[r2SCAN+rVV10] Fr2S6U3 (C2/m, #12): net magnetic moment μ = 0.73 Bohr magnetons per atom
[r²SCAN] TiFeAl2 (F-43m): net magnetic moment μ = 0.00 Bohr magnetons per atom
[r2SCAN+U+rVV10] Li2Ni(CO3)2·4H2O (P21/c, #14): net magnetic moment μ = 0.09 Bohr magnetons per atom
[r2SCAN+U+rVV10] CoCs3O3 (Cmcm, #63): net magnetic moment μ = 0.00 Bohr magnetons per atom
[r2SCAN+U] F3Fe2O (Imma, #74): net magnetic moment μ = 0.17 Bohr magnetons per atom
[r²SCAN] FeMnTi6 (I4/mmm, #139): net magnetic moment μ = 0.00 Bohr magnetons per atom
[r²SCAN] AgO12Pu3Rb4 (Im-3m, #229): net magnetic moment μ = 0.00 Bohr magnetons per atom
[r²SCAN] Cs3Pb2CuF9 (C2/m): net magnetic moment μ = 0.00 Bohr magnetons per atom